First-principles data

1. WTiSi₂ in P6̄m2: SCAN electronic density of states near the Fermi level (within about 0.2 eV) 0.395 states/eV per atom, average vF 4.774 10⁵ m/s
2. rock salt SnAs: PW91 electronic density of states near the Fermi level (within about 0.2 eV) 0.329 states/eV per atom, average vF 14.49 10⁵ m/s